Calculations on F3K3O3Te in R3 ((0001) in-plane biaxial strain of -1.5%) with HSE06+BSE yield a binding energy of the lowest direct exciton of 2.612 eV and an energy of the lowest bright exciton of 3.134 eV.